DFT-PBEsol run on ZnTe in F-43m, Si on Te's site, charge -2 (remark: its small supercell probably lowers the symmetry) finished: smallest eigenvalue of the on-site force-constant matrix of Si = 11.3 eV/Å², Si self-force constant in the principal direction of intermediate stiffness = 11.4 eV/Å², largest eigenvalue of the on-site force-constant matrix of Si = 11.4 eV/Å²